DFT results

Compound	Symmetry	Case	Theory	Remark	Result
InP	#216	In vacancy at the In-core 90° Shockley partial, Burgers vector 1/6⟨112⟩, line along ⟨110⟩, glide plane (111), core structure: glide set, with the double-period reconstruction, one defect per 16.7 Å of line	DFT-r2SCAN	this method missed its lab check in Si; includes the potential of a charged line, which depends on the cell; a neighbour fills the vacancy at the core or in the bulk	E$_{b}$ to the dislocation (q = +1, E$_{b}$ > 0 attractive) 2.26 eV
SiC	#186	O_C at the C core of the basal-plane 90° Shockley partial dislocation, 4H polytype, Burgers vector 1/3⟨1-100⟩, line along ⟨11-20⟩, glide plane (0001), core structure: glide set, with the single-period reconstruction, one defect per 12.3 Å of line	DFT-r2SCAN	this method missed its lab check in Si; the clean core has a lower form, which was corrected for	binding energy to the dislocation (positive = attractive) at a Fermi level 0.51 eV above the VBM 1.79 eV; binding energy to the dislocation (positive = attractive) at a Fermi level 2.07 eV above the VBM 4.45 eV
Si	#227	Ca on an interstitial site at the Shockley partial with a 30° angle between Burgers vector and dislocation line, Burgers vector 1/6⟨112⟩, line along ⟨110⟩, glide plane (111), core structure: glide set, with its core atoms paired along the line, one defect per 15.4 Å of line	HSE06 on r²SCAN geometries	the same calculation in r2SCAN missed its lab check	binding energy to the dislocation (positive = attractive) at a Fermi level 0.16 eV above the VBM 2.52 eV; binding energy to the dislocation (positive = attractive) at a Fermi level 1.11 eV above the VBM 2.32 eV
GaAs	#216	Li interstitial at the perfect screw dislocation, Burgers vector 1/2⟨110⟩, line along ⟨110⟩, core structure: glide set, reconstructed with a double period, one defect per 16.0 Å of line	HSE06 on r²SCAN geometries	the same calculation in r2SCAN missed its lab check in Si	dislocation binding energy with the Fermi level at the middle of the band gap, positive if attractive, defect charge +1 in the bulk and 0 at the dislocation core 0.56 eV; E$_{b}$ to the dislocation (q = +1, E$_{b}$ > 0 attractive) 0.50 eV